[PBE0-D3(BJ)//ωB97X-D3(BJ)] the gas-phase dissociation Ni(dmamp) → Ni + dmamp, dmamp: 1-dimethylamino-2-methyl-2-propoxo (remark: not checked against measurements; the double hybrid and the other functionals disagree): bond dissociation energy at 0 K = 3.41 eV
[PBE0-D3(BJ)//ωB97X-D3(BJ)] gas-phase dissociation Ru(CO)4(NMe3) → Ru(CO)4 + NMe3 (remark: not checked against measurements): bond dissociation energy at 0 K = 1.02 eV